DFT results

With PBE, we obtain for the neutral V_N defect (next to 2 B) in monoclinic Al2B3N4P (Cm) (periodic cell with 30 atoms) (remark: doubtful) a cell spin magnetic moment of 0.458 Bohr magnetons and a highest spin magnetic moment among all atomic sites of 0.019 Bohr magnetons.